Compound & Space group & System & Functional & Remark & Result \\
\hline
Ac6AsS5 & P4/mmm & - & DFT (r2SCAN) & - & D_calc 7.56 g/cm^3; formation energy ΔEcp relative to the most competing phases 13 meV per atom; cohesive energy of the solid 5.44 eV per atom; total density of states (TDOS) at EF 0.43 per eV per atom \\
CuUO2Cl4 & P-1 & - & DFT (r2SCAN) & the magnetic order is undecided & magnetic moment 0.12 μB per atom \\
Ni3Ge2Si & P21/c, monoclinic & (100) surface plane & DFT (r2SCAN) & - & ΔE_H* (r2SCAN) -0.20 eV; ΔE_O* (r2SCAN) 0.60 eV; difference in adsorption energies (H minus O) at the r²SCAN level -0.80 eV \\
In2N2HCl & P-3m1 & (0001) surface & r2SCAN+rVV10 & - & semi-local DFT ionization potential (IP) 7.26 eV; electron affinity at the semilocal level 6.42 eV \\
Au2HfAl & Fm-3m, cubic & - & DFT (r2SCAN) & - & bulk modulus B0 158 GPa \\
BiS2 & Cmc21, orthorhombic & (001) surface plane & r2SCAN+rVV10 & - & surface energy 0.30 J m-2 \\
Ti3Ir2C2 & R-3m & - & DFT (r2SCAN) & - & ΔEf -0.73 eV per atom \\
Mg6Zn7InTe7Se7 & P1 & - & HSEsol & - & ΔEf -0.89 eV per atom \\
NbMoInB2 & Immm, orthorhombic & - & r2SCAN+rVV10 & - & area-weighted mean surface energy from the Wulff construction 0.86 J m-2; fraction of the Wulff shape covered by the predominant {hkl} family 75 %; degree of flatness of the equilibrium particle shape 5.72; particle elongation (Gibbs–Wulff construction) 1.08; sphericity of the equilibrium crystal shape 0.57; ΔEf (5 nm particle) -0.380 eV per atom \\
ordered Na0.75Li0.25DyCu6O8 & Im-3, cubic & - & r2SCAN+U & - & volume 10.6 A^3/atom \\
Cs2K & I4/mcm & - & DFT (r2SCAN) & - & volume 111.8 A^3/atom \\
RhTiVO6 & P42nm, tetragonal & (110) surface plane & r2SCAN+U & - & surface energy 1.01 J m-2 \\